Mg4Al3GaAs4O4 in P1 was studied in PBEsol (remark: doubtful), where its average ε∞ equals 7.939 and its directionally averaged long-wavelength refractive index equals 2.818.
Au2CdZn3AlGaS8 in P1 was studied in PBEsol (remark: doubtful), where its average ε∞ equals 7.255 and its directionally averaged long-wavelength refractive index equals 2.693.
Bi2VSbO8 in I-4 was studied in PBEsol, where its average ε∞ equals 6.657, its directionally averaged long-wavelength refractive index equals 2.580 and its linear birefringence (e-ray index minus o-ray index) equals -0.099.
rhombohedral BaTiO3 was studied in PBEsol, where its average ε∞ equals 6.008, its directionally averaged long-wavelength refractive index equals 2.451 and its linear birefringence (e-ray index minus o-ray index) equals -0.091. In the lab, BaTiO3 (P4mm) shows an electronic permittivity of 5.8 (square of refractive index) and a refractive index of 2.4 (average index). In the lab, BaTiO3 (tetragonal, P4mm) shows a size of the birefringence of 0.073 (single crystal, 293 K, average of four crystals, optically negative).
B3As2Sb in Imm2 was studied in PBEsol, where its average ε∞ equals 10.57 and its directionally averaged long-wavelength refractive index equals 3.251.
Within PBEsol, Cd3Mg5S6Se2 in P3m1 (remark: doubtful) is found to have an average ε∞ of 5.134 and a directionally averaged long-wavelength refractive index of 2.266.
Within PBEsol, Cs2H4AsP in Imm2 is found to have an average ε∞ of 4.397 and a directionally averaged long-wavelength refractive index of 2.097.
B2AsP in Cm was studied in PBEsol, where its average ε∞ equals 9.550 and its directionally averaged long-wavelength refractive index equals 3.090.
Cu2ZnI4 in P-42m was studied in LDA, where its average ε∞ equals 6.068 and its directionally averaged long-wavelength refractive index equals 2.463.
Ag3VTe4 in P-43m was studied in PBEsol (remark: doubtful), where its average ε∞ equals 9.404, its orientation-averaged phonon thermal conductivity at 300 K equals 2.014 W/mK, its mean κ_lat of the monoisotopic crystal at T = 300 K equals 2.025 W/mK and its directionally averaged long-wavelength refractive index equals 3.067.
Rb4HFBr2 in P2/m was studied in r²SCAN, where its average ε∞ equals 2.432 and its directionally averaged long-wavelength refractive index equals 1.559.
Within r²SCAN, Mg2Sn2GeO8 in C2 is found to have an average ε∞ of 3.407 and a directionally averaged long-wavelength refractive index of 1.846.
CaP2N4 in Cc was studied in r2SCAN+D4, where its average ε∞ equals 4.168 and its directionally averaged long-wavelength refractive index equals 2.042.
Mg2SnPbS2Se2 in Cm (+2% uniaxial strain along [001]) was studied in PBEsol (remark: doubtful), where its average ε∞ equals 10.82 and its directionally averaged long-wavelength refractive index equals 3.289.
Sr2PdPtO6 in P312 was studied in r2SCAN+D3(BJ), where its average ε∞ equals 4.645 and its directionally averaged long-wavelength refractive index equals 2.155.
Ge2N2O in Cc was studied in r²SCAN, where its average ε∞ equals 3.993 and its directionally averaged long-wavelength refractive index equals 1.998. In the lab, Ge2N2O (phase not stated) shows a refractive index of 1.8 (film, GeO2 layer nitrided by long ammonia anneal).